Computed values

With ωB97M-V/SMD//B3LYP-D4, we obtain for aqueous SiH(OH)2-GeH3 (before any attack on the bond shown by the dash) a WBI(Si–Ge_leaving) of 0.92, an IAO-derived charge of the silicon center of 1.28 e, a q_IAO(leaving Ge) of 0.14 e, a highest occupied molecular orbital (HOMO) energy of -9.667 eV and an energy of the lowest unoccupied molecular orbital (which may be diffuse) of 0.887 eV.

With r2SCAN+rVV10, we obtain for the Ir(110)/w-Al0.67Sc0.33N(0001)/Ir(110) capacitor in short circuit (single-domain film of 8 cation layers, minority cations ordered in zigzag chains, sharp interfaces, fcc Ir electrodes strained to the film lattice) (remark: not checked against measurements) an out-of-plane polarization change ΔPz from the layered hexagonal phase to the film-center structure at zero field of 102.3 μC cm⁻², a D at the film center of 100.4 μC cm⁻², a strain normal to the interface at the film's mid-thickness, taking bulk with the same in-plane lattice as zero of -0.3 % and a mean out-of-plane polar shift between the cation and anion sublattices in the bulk of 0.50 Å.

With r2SCAN+rVV10, we obtain for a cubic ZnO (100) slab model (rock salt, Fm-3m, 8 cation layers, no substrate) (adsorbate-free) (remark: this method missed its lab check) a percentage change from bulk in the separation of cation layers 1 and 2 (labelled from the surface inwards, mean of upper and lower faces) of -1.9 %, a percentage change from bulk in the separation of cation layers 2 and 3 (labelled from the surface inwards, mean of upper and lower faces) of 0.6 %, a percentage change from bulk in the separation of cation layers 3 and 4 (labelled from the surface inwards, mean of upper and lower faces) of -0.2 % and a percentage change from bulk in the separation of cation layers 4 and 5 (labelled from the surface inwards, mean of upper and lower faces) of 0.0 %.

Calculations on the reaction O-[C3H9Si]* + HfCp(NMe2)3 → O-Hf(C5H5)(NMe2)2* + [C3H9Si]NMe2 (HfCp(NMe2)3 = (cyclopentadienyl)tris(dimethylamido)hafnium) at a full inhibitor layer of (dimethylamino)trimethylsilane (bound by SiMe3(NMe2) + H* → SiC3H9* + C2H7N; 2.5 per nm²) on amorphous HfO2 surface with an OH density of 6.7 nm⁻² (1.19 nm² supercell) with r2SCAN+rVV10 (remark: not checked against measurements; a higher saddle may lie on the way; from a constrained structure, not a true saddle; one patch of a glass that a learned potential made; the true top may be higher) yield a transition-state energy relative to the separated reactants of 1.70 eV and an activation energy from the adsorbed state of 2.56 eV.

Calculations on the gas-phase dissociative ionization e⁻ + SiH2Ph → SiHPh + H⁺ + 2 e⁻ with r2SCAN-D4//ωB97X-D3(BJ) (remark: not checked against measurements) yield a thermodynamic threshold (T = 0 K) of 16.65 eV.

With scalar-relativistic r2SCAN, we obtain for an isolated pair of neutral C and Cs atoms (lowest electronic state found, classical scattering by the repulsive part of the potential, C striking Cs at rest, by laboratory energy) (remark: not checked against measurements) a nuclear stopping power per unit atomic number density at 109 eV of 52.1 eV Å², a nuclear stopping power per unit atomic number density at 327 eV of 87.2 eV Å², a nuclear stopping power per unit atomic number density at 1090 eV of 135 eV Å² and a nuclear stopping power per unit atomic number density at 3271 eV of 174 eV Å².

With HSE06 ΔSCF on r2SCAN+rVV10 geometries, we obtain for a Ta atom (in Cl3HTa; bonded to H and 3 Cl, and to 2 O of the surface) of the adsorbed product of the step O-TaCl4* + SiH4 → O-TaHCl3* + SiH3Cl (earlier: TaCl5 binds at O-H and loses Cl as HCl) on α-cristobalite SiO2(101) with 4.9 single silanols per nm² (coverage 0.61 per nm²) (remark: its lab check passed, but had no case like this; its calibration, in a metal, may not carry over; the product may have lower forms; less sure for a transition metal in a compound) a Ta 4f7/2 core-level binding energy (CLBE, from the surface's pre-adsorption vacuum level, aligned to one measured peak) of 32.63 eV.

With RPBE//rev-vdW-DF2, we obtain for Co(CO)(NO)* on Co(0001) (remark: the same calculation in rev-vdW-DF2 missed its lab check; a ligand is bound by another atom than usual) a formation energy relative to Co(s), CH4(g), H2O(g), NH3(g) and H2(g) of 4.80 eV.

With HSE06, we obtain for Re on Ga's site in InGaZnO4 (P2/m) (with its cations ordered, in its lowest form at each charge) (remark: not checked against measurements) a (3+/4+) transition level above the valence band of 0.53 eV, a pressure coefficient of the (+4/+3) charge transition level with respect to the valence band edge of -48 meV/GPa and a d(EC − ET)/dp, +4/+3 level of 71 meV/GPa.

With r2SCAN, we obtain for rhombohedral Li8Pb3 (R-3m, rhombohedral) (at the r2SCAN equilibrium geometry) an areal ballistic conductance for transport normal to the (0001) plane of 0.213 ×10¹⁵ S/m², an areal ballistic conductance for transport normal to the (10-10) plane of 0.350 ×10¹⁵ S/m², an areal ballistic conductance for transport normal to the (11-20) plane of 0.347 ×10¹⁵ S/m² and an areal ballistic conductance for transport normal to the (10-11) plane of 0.346 ×10¹⁵ S/m².

With LC-ωPBE-D3(BJ)/SMD//B3LYP-D4, we obtain for the aqueous cleavage of the Si-N bond of Si(OH)2-NH in the ring Si(OH)2NH(SiH2NH)2 (a cluster model of silicon nitride) by HF with H3O⁺ (3 further explicit waters, etchant at 1 mol/L, its parts already together, associative path) (remark: this method missed its lab check; ωB97M-V's Si-N barriers are far below those from measured etch rates) a Gibbs free energy barrier at 25 °C (largest rise from the reactants or any preceding minimum) of 23.3 kJ/mol and a log10 of the pseudo-first-order Eyring rate constant per bond in s⁻¹ at 25 °C and 1 mol/L preassociated etchant of 8.7.

With rev-vdW-DF2//r2SCAN+rVV10, we obtain for the reaction MoCl5 → MoCl4* + Cl* at a full inhibitor layer of butyl(dimethylamino)dimethylsilane (bound by SiMe2(nBu)(NMe2) + H* → SiC6H15* + C2H7N; 2.7 per nm²), less one molecule per cell, on amorphous Al2O3 surface with an OH density of 7.2 nm⁻² (1.11 nm² supercell) (remark: not checked against measurements; an unconfirmed saddle; one patch of a glass that a learned potential made; the reference layer relaxed to a lower form; the slab has a lower form) a transition-state energy relative to the separated reactants of 0.06 eV, an activation energy from the adsorbed state of 1.04 eV and an ETS(inhibited) − ETS(uninhibited), each at its best site of 1.47 eV.

With ωB97M-V//ωB97X-D3(BJ), we obtain for the gas-phase dissociative electron attachment e⁻ + SiH2(NsBu2) → SiH2 + NsBu2⁻ (remark: not checked against measurements) a thermodynamic threshold (T = 0 K) of 1.94 eV.

Calculations on an O atom (bonded to 1 Ga and 2 Zn; 3.10 Å from the defect) at an O vacancy holding one H (charge +1; as H on metal; the missing O was bonded to 1 Ga and 2 Zn; nearest metals Ga at 1.9 Å, Zn at 2.0 Å, Zn at 2.6 Å, Zn at 2.8 Å and Zn at 2.9 Å) in amorphous gallium-zinc oxide (1:5 Ga:Zn) with HSE06 on r2SCAN geometries (remark: such values missed their lab check; a learned potential made the glass; includes a lasting rearrangement of the glass; the sign means little, as η is near 1) yield a ¹⁷O quadrupolar coupling constant C_Q of -3.99 MHz.

Calculations on the gas-phase reaction SnMe4 + H2S → SnMe3(SH) + CH4 with PBE0-D3(BJ) (remark: not checked against measurements; the barrier from the reactants' complex may be much higher) yield a one-step barrier height in enthalpy at 298 K with respect to the free reactants of 130.9 kJ/mol and a S(TS) − ΣS(separated reactants) at 298 K and 1 bar, one step of -135 J/(mol K).

Calculations on SiI2* → SiI* + I* on Si-terminated TiSi(210) (b < c < a) with rev-vdW-DF2 yield a Si-I separation at the saddle point for the dissociating bond of 3.41 Å, a magnitude of the TS imaginary frequency with the slab atoms held fixed of 84 cm⁻¹, a net Bader charge on the adsorbate in the activated complex of -0.71 e and a change in forward activation energy on including zero-point energy of -0.01 eV.